Simulation summary

| compound | space group | case | method | remark | result |
|---|---|---|---|---|---|
| ordered Ti3Te0.5S0.5 | Amm2, No. 38 | 1 + 1 superlattice | r²SCAN+SOC | - | volume 16.8 A^3/atom |
| AlGaTeSSe | Cc, No. 9 | 1 + 1 superlattice | hybrid DFT (HSE06) | - | Al–neighbour distance averaged over the 4 closest atoms 2.397 Å; Ga–neighbour distance averaged over the 4 closest atoms 2.510 Å |
| ScSbIn2O6 | R3 | 2 + 2 superlattice | OFR2 | - | volume 13.0 A^3/atom |
| SrAgIn2Sn | I4mm, No. 107 | - | hybrid DFT (HSE06) | - | average DOS within approximately ±0.4 eV of the Fermi level 0.198 states/eV per atom |
| Zr6CdIn | F4_132, No. 210 | 2 + 2 superlattice | PET-OMAD-S (machine-learned potential) | - | heat of formation -0.18 eV/atom |
| ZrPdPtSiGe | C222, No. 21 | 1 + 1 superlattice | DFT (LDA) | - | volume 15.9 A^3/atom |
| Ba2PtCuSb2 | P-6m2 | - | DFT (LDA) | - | calculated bandgap energy 0.00 eV |
| ordered NaSrZn0.5Hg0.5Bi | P-4m2, No. 115 | 2 + 2 superlattice | DFT-PBEsol | doubtful: the gap is so narrow that the bands may be inverted | hole eff. mass (directional harmonic avg.) 0.240 m_e |
| MnGaB | C2/m, No. 12 | - | DFT-PBEsol | - | volume 10.2 A^3/atom |
| LiNbO3-type ZnGeO3 | - | - | hybrid DFT (HSE06) | - | median optical transition energy 11.84 eV |
| NbSeS | R3m | 1 + 1 superlattice | GFN1-xTB (tight binding) | doubtful: it relaxed to a cell whose proportions differ from the given one's by over 8% | average DOS within approximately ±0.4 eV of the Fermi level 1.094 states/eV per atom; VRH shear modulus G 25.81 GPa; Young's modulus E in the Hill approximation 68.84 GPa; c11 89.91 GPa; c12 45.48 GPa; c13 43.24 GPa |
| TaCoNiAl | P3m1 | 3 + 3 superlattice | PBEsol+SOC | - | average DOS within approximately ±0.4 eV of the Fermi level 0.650 states/eV per atom; largest single-site spin moment (m_max) 0.907 Bohr magnetons; maximum magnitude of the site-projected orbital moment 0.055 Bohr magnetons |
| AgBi | Pmma, No. 51 | - | rSCAN | - | reflectance at 589 nm 69.39 %; Im(ñ) at 589 nm 4.163; n at 193 nm 0.776; Im(ñ) at 193 nm 1.992 |
| ordered Ta0.5Nb0.5N | Pbcm, No. 57 | 2 + 2 superlattice | HISS | - | volume 10.4 A^3/atom |
| BaAt2 | P-3m1 | - | HSE06+BSE | - | refractive index n at 589 nm with electron-hole interaction 2.253 |
| Hf6Ge2N | P-31m, No. 162 | - | PET-MAD-S 1.6 (machine-learned potential) | - | heat of formation -0.50 eV/atom |
| Ga4PN2Sb | I-4, No. 82 | - | DFT (r2SCAN) | doubtful | hole eff. mass (directional harmonic avg.) 0.407 m_e |
| ZrSnSi2O8 | I-4, No. 82 | 1 + 1 superlattice | DD-RSH-CAM | - | calculated bandgap energy 6.04 eV |
| Hf2Zr2C3S | Cmmm | 1 + 1 superlattice | SevenNet-0 (machine-learned potential) | - | VRH shear modulus G 123.2 GPa; Young's modulus E in the Hill approximation 314.4 GPa; highest Γ-point phonon frequency of the simulation cell 566.2 cm⁻¹; Poisson's ratio (Hill) 0.276; aggregate compressional wave velocity VP 6.626 km/s; transverse elastic wave velocity in the polycrystal 3.688 km/s |
| Th2CuAgAsPO2 | Pmm2, No. 25 | 1 + 1 superlattice | hybrid DFT (HSE06) | doubtful: it includes the strain energy of another functional's geometry | heat of formation -2.05 eV/atom |
| ordered ZnS0.25Se0.25Te0.5 | I-4, No. 82 | - | PET-MAD-S 1.6+D3(BJ) (machine-learned potential) | - | VRH shear modulus G 27.38 GPa; Young's modulus E in the Hill approximation 70.96 GPa; c11 80.88 GPa; c12 46.14 GPa; c13 46.58 GPa; c33 80.98 GPa |
| AgCuIn2 | P-6m2, No. 187 | - | DFT (r2SCAN) | - | heat of formation 0.09 eV/atom |
| NiCuSn4 | P4/mmm | - | BEEF-vdW | doubtful: it includes the strain energy of another functional's geometry | heat of formation -0.03 eV/atom |
| Nb4Cr2IrRh | P4/mmm, No. 123 | 2 + 2 superlattice | r²SCAN-L | doubtful: it includes the strain energy of another functional's geometry | heat of formation -0.20 eV/atom |